Task: estimate the DFT-LDA result for NiAu2CuSn2 (space group #71) (at 16 GPa).
Answer: density of states N(E) averaged over approximately EF ± 0.2 eV 0.374 states/eV per atom

Q: What does WC give for HfTiRuN3 (space group I4mm)?
A: The density of states N(E) averaged over approximately EF ± 0.2 eV is 0.399 states/eV per atom.

Q: What does r2SCAN+rVV10 give for Ta4Nb (space group #166)?
A: The density of states N(E) averaged over approximately EF ± 0.2 eV is 1.264 states/eV per atom.

Q: What does HSE give for LaHgSi (space group #109)?
A: The density of states N(E) averaged over approximately EF ± 0.2 eV is 0.430 states/eV per atom, the Voigt–Reuss–Hill shear modulus is 51.93 GPa, the Young's modulus E in the Hill approximation is 128.1 GPa, the elastic constant C11 is 137.3 GPa, the elastic constant C12 is 45.50 GPa and the elastic constant C13 is 46.71 GPa.